{"compound": "TiSiO4", "space_group": "No. 65", "system": "(010) surface plane, 6.3 Å thin film", "method": "PBEsol", "surface energy σ [J m-2]": 0.85}
{"compound": "IrPt4", "space_group": "No. 87", "system": "(001) surface plane, 5.9 Å thin film", "method": "MACE-MPA-0 (machine-learned potential)", "surface energy σ [J m-2]": 2.03}
{"compound": "Ti2PtAu", "space_group": "P4/mmm", "system": "(110) surface, 8.0 Å film", "method": "PET-OMat-S (machine-learned potential)", "surface energy σ [J m-2]": 1.66}
{"compound": "MnP-type PtGe", "system": "(010) surface plane, 5.5 Å thin film", "method": "PBEsol", "surface energy σ [J m-2]": 1.41}
{"compound": "Zr2CS MAX phase", "space_group": "No. 194", "system": "(11-20) surface plane, 8.5 Å thin film", "method": "r2SCAN", "remark": "doubtful: it includes the strain energy of another functional's geometry", "surface energy σ [J m-2]": 2.36}
{"compound": "WMo2Ge4Si2", "space_group": "No. 12", "system": "(001) surface plane, 18.7 Å thin film", "method": "SevenNet-l3i5 (machine-learned potential)", "surface energy σ [J m-2]": 1.23}
{"compound": "Ti2IrNiSi2", "space_group": "No. 31", "system": "(100) surface plane, 3.7 Å thin film", "method": "PBEsol", "surface energy σ [J m-2]": 2.56}
{"compound": "rutile MgF2", "system": "(001) surface plane, 10.7 Å thin film", "method": "PBEsol", "surface energy σ [J m-2]": 1.04}
{"compound": "Ti3Pd5", "space_group": "P4/mmm", "system": "(110) surface, 4.7 Å film", "method": "PBE", "surface energy σ [J m-2]": 1.48}
{"compound": "Cd2HgS2Te", "space_group": "P3m1", "system": "(11-20) surface, 4.3 Å film", "method": "r2SCAN", "surface energy σ [J m-2]": 0.23}
{"compound": "CsBiF6", "space_group": "R-3", "system": "(11-20) surface, 4.1 Å film", "method": "PBE", "surface energy σ [J m-2]": 0.07}
{"compound": "CuBiOTe", "space_group": "P4/nmm", "system": "(100) surface, 4.0 Å film", "method": "PET-OMAD-S (machine-learned potential)", "surface energy σ [J m-2]": 0.37}